DFT results

[r2SCAN meta-GGA] Sr₃PBr₃ in Pm3̄m, #221: electron effective mass = 0.42 m_e
[r2SCAN-L] Cs₂NaTa₃O₉ (cesium sodium tantalum oxide) in P3̄m1, #164: electron effective mass = 0.43 m_e
[HSE12] CdHgSTe in Cm, #8: electron effective mass = 0.09 m_e
[mTASK] Cd₂Mg₅S₇ (cadmium magnesium sulfide) in R3m, #160: electron effective mass = 0.36 m_e
[DFT-LDA] HgAlSI in P3m1: electron effective mass = 0.28 m_e
[DFT (PBEsol)] Hf₄PdPt₃Ge₄ (hafnium palladium platinum germanide) in P4̄3m, #215: electron effective mass = 0.83 m_e
[r2SCAN meta-GGA] Hf₂N₂Se in Immm, #71 (remark: doubtful): electron effective mass = 0.45 m_e
[r2SCAN meta-GGA] Ga₃BP₃As in Amm2, #38: electron effective mass = 0.29 m_e
[HLE16] LiMg₂NTe in P4/mmm, #123: electron effective mass = 0.17 m_e
[HSE06 hybrid DFT] LaIn₄AgS₈ (lanthanum indium silver sulfide) in R3m, #160: electron effective mass = 0.15 m_e
[LMBJ] BeZnSn₂As₄ (beryllium zinc tin arsenide) in I4̄2m, #121: electron effective mass = 0.15 m_e
[rev-vdW-DF2] K2CdGeTe4 in I-4: electron effective mass = 2.32 m_e
[DFT (PBEsol)] BaSr₂BPO₃ in P6₃mc, #186: electron effective mass = 1.11 m_e
[AM05] Ba₂AlNbO₆ (barium aluminum niobium oxide) in Fm3̄m, #225 (remark: doubtful): electron effective mass = 0.98 m_e
[r2SCAN meta-GGA] RbCdInI6 in P312: electron effective mass = 0.68 m_e
[DFT (PBEsol)] OsSb₄ (osmium antimonide) in C222₁, #20: electron effective mass = 0.48 m_e